According to r2SCAN meta-GGA, triclinic Cu21Mn3Si3O12(PO4)5 (space group P1, #1) has a density of 5.08 g/cm3 and a decomposition energy ΔEd (compound minus competing phases) of 138 meV/atom. According to r2SCAN meta-GGA, cubic ScMgAu2 (space group Fm-3m, #225) has a density of 10.47 g/cm3, a decomposition energy ΔEd (compound minus competing phases) of -19 meV/atom, a cohesion energy of 3.93 eV atom⁻¹ and a DOS at EF of 0.47 per eV per atom. At the r²SCAN+D4 level, BiMoO4Cl (space group Pca21) shows a compression modulus of 29 GPa. According to r2SCAN meta-GGA, monoclinic Cs3K2Sr2Ta2O8F3 (space group C2/m, #12) has a magnetization M of 0.00 Bohr magnetons per atom. According to HSE06 hybrid DFT, tetragonal PdThOTe (space group P4/nmm, #129) has a density of 10.51 g/cm3 and a decomposition energy ΔEd (compound minus competing phases) of 42 meV/atom. According to r2SCAN meta-GGA, triclinic In8ZrRu(BO3)10 (space group P1, #1) has a cell volume per atom of 10.4 Å^3/atom. At the r²SCAN+rVV10 level, triclinic MoGa6Al7Sb6As7Se (space group P1, #1) shows a calculated band gap of 0.00 eV. According to r2SCAN meta-GGA, the (10-4) surface of Ti3BO (space group P21/c) has an E_surf of 2.46 J/m2. According to r2SCAN meta-GGA, the (331) L21 Co2TiSi surface has a workfunction of 3.88 eV. At the r²SCAN+rVV10 level, SiOS3 (space group I-4) shows a compression modulus of 15 GPa. According to r2SCAN meta-GGA, the (10-13) hexagonal Mg2Sn3O8 surface (space group P6_3mc, #186) (remark: may be polar) has an E_surf of 1.25 J/m2. According to r²SCAN+D4, CuTe2I (space group P21/c) has a formation energy per atom of -0.14 eV atom⁻¹. According to r²SCAN+rVV10, the (001) triclinic Ag7Hg4AlSn3TcTe8Se8 surface (space group P1, #1) has an E_surf of 0.34 J/m2. At the r2SCAN meta-GGA level, monoclinic AcWO4Cl (space group C2/m, #12) shows a density of 5.71 g/cm3, a decomposition energy ΔEd (compound minus competing phases) of 44 meV/atom and a cohesion energy of 6.34 eV atom⁻¹. At the r²SCAN+rVV10 level, orthorhombic Ba3Pb2(BO3)3Br (space group C222_1, #20) shows a G of 26 GPa and an E of 68 GPa. At the r²SCAN+rVV10 level, hexagonal actinium triiodide (AcI3) (space group P-6, #174) shows a formation energy per atom of -1.81 eV atom⁻¹.